First-principles data

According to r2SCAN+rVV10, the Mn_Mg defect in cubic CdMg3Te4 in P-43m (ordered phase of the alloy) has a closest manganese–tellurium distance, charge state +1 of 2.69 Å, a Mn dopant offset from the lattice site at q = +1 of 0.01 Å, a closest manganese–tellurium distance, charge state 0 of 2.74 Å and a Mn dopant offset from the lattice site at q = 0 of 0.00 Å.